DFT results

Crystal	Space group	Method	Result
NiAlP	F-43m	PBEsol	lowest optical phonon at the zone centre (negative if imaginary) 262.1 cm⁻¹
Lu5N4	R-3m	r2SCAN+D3(BJ)-ATM	density of states within about 0.2 eV of the Fermi level 0.320 states/eV per atom